Calculated properties

formula	symmetry	case	method	remark	result	observed
Mn$_5$CdS$_6$	C2/m	-	PBE	not the ground state	volumetric mass density 4.557 g/cm3; average nearest-neighbor distance 2.536 Å; lattice constant a 13.48 Å; length of lattice vector b 3.663 Å; cell parameter along the c axis 8.864 Å; angle between the a and c axes of the conventional cell 105.3 °	-
ScLa$_3$C	Pm$\bar{3}$m	-	PBEsol	-	volumetric mass density 5.614 g/cm3; average nearest-neighbor distance 2.812 Å; lattice constant a 5.194 Å; Sc-site bond length averaged over the 12 nearest neighbours 3.673 Å	-
Ti$_2$PbBaO$_6$	Pmm2	-	PBEsol	-	volumetric mass density 7.127 g/cm3; average nearest-neighbor distance 2.030 Å; lattice constant a 3.922 Å; length of lattice vector b 5.621 Å; cell parameter along the c axis 5.667 Å; Ti-site bond length averaged over the 6 nearest neighbours 1.991 Å	-
Bi$_2$Pt$_2$YK	Pmm2	-	PBE	-	volumetric mass density 9.871 g/cm3; average nearest-neighbor distance 2.889 Å; lattice constant a 3.698 Å; length of lattice vector b 4.956 Å; cell parameter along the c axis 8.594 Å; average distance from the Bi site to the atoms in its nearest-neighbour shell 2.752 Å	-
tetragonal In2GaAlP4	P-4m2, #115	-	r²SCAN	-	volumetric mass density 4.083 g/cm3; average nearest-neighbor distance 2.424 Å; lattice constant a 4.008 Å; cell parameter along the c axis 11.40 Å; P-site bond length averaged over the 4 nearest neighbours 2.461 Å	-
Zr$_2$PbSrO$_6$	Pmm2	-	PBE	-	volumetric mass density 6.420 g/cm3; average nearest-neighbor distance 2.162 Å; lattice constant a 4.158 Å; length of lattice vector b 8.349 Å; cell parameter along the c axis 4.272 Å; Sr-site bond length averaged over the 4 nearest neighbours 2.721 Å	-
C15 Cr$_2$Nb	-	+3% (001) biaxial strain	PBE	-	volumetric mass density 7.676 g/cm3; average nearest-neighbor distance 2.563 Å; min. Cr–1NN distance 2.444 Å; first-shell Cr bond distance (max.) 2.527 Å; (001) out-of-plane strain -3.934 %	unstrained Cr2Nb (Fd-3m): density = 7.76 g/cm³
ReSSe	R3m	-	PBE+D3(BJ)	-	volumetric mass density 9.195 g/cm3; average nearest-neighbor distance 2.438 Å; lattice constant a 3.131 Å; cell parameter along the c axis 18.96 Å; Re-site bond length averaged over the 6 nearest neighbours 2.474 Å	-
gadolinium aluminate	C2/m	-	PBE	-	volumetric mass density 6.227 g/cm3; average nearest-neighbor distance 1.988 Å; lattice constant a 11.52 Å; length of lattice vector b 3.211 Å; cell parameter along the c axis 6.896 Å; angle between the a and c axes of the conventional cell 103.8 °	GdAlO3 (perovskite, Pnma): density = 7.44 g/cm³ (from unit-cell volume)
Na$_2$H$_2$SbCl	Pm	-	PBE	-	volumetric mass density 2.427 g/cm3; average nearest-neighbor distance 2.255 Å; lattice constant a 4.317 Å; length of lattice vector b 4.033 Å; cell parameter along the c axis 8.077 Å; angle between the a and c axes of the conventional cell 93.26 °	-
TiSi$_2$C$_2$Sn	Imm2	-	PBEsol	-	volumetric mass density 4.638 g/cm3; average nearest-neighbor distance 2.048 Å; lattice constant a 3.045 Å; length of lattice vector b 3.105 Å; cell parameter along the c axis 18.69 Å; Ti-site bond length averaged over the 2 nearest neighbours 2.666 Å	-
Mo$_2$SnTe$_6$	P$\bar{3}$m1	-	rev-vdW-DF2	-	volumetric mass density 7.337 g/cm3; average nearest-neighbor distance 2.853 Å; lattice constant a 3.642 Å; cell parameter along the c axis 21.20 Å; Mo-site bond length averaged over the 6 nearest neighbours 2.760 Å	-